{"formula": "TaRhCuGa", "sg": "F-43m", "xc": "LDA", "calculated gap between filled and empty levels [eV]": 0.058}
{"formula": "In₄Al₃PAs₆", "sg": "R3m", "case": "neutral Al-on-As antisite (Al_As) (site 3 of 6), 42 atoms/cell", "xc": "r2SCAN+D3(BJ)-ATM", "remark": "doubtful: the moment doesn't fit the electron count, so bands are partly filled on this k-mesh", "calculated gap between filled and empty levels [eV]": 0.000}
{"formula": "SnGe₆S₃Te₄", "sg": "Cm", "case": "neutral vacancy on the Ge sublattice (V_Ge) (3-fold site), 28 atoms/cell", "xc": "WC", "calculated gap between filled and empty levels [eV]": 0.000}
{"formula": "HfS3", "sg": "P21/m", "case": "Bi substituting for Hf, 1 in 8", "xc": "MVS", "remark": "doubtful: the k-points may have missed a band edge, or a crossing of bands", "calculated gap between filled and empty levels [eV]": 0.051}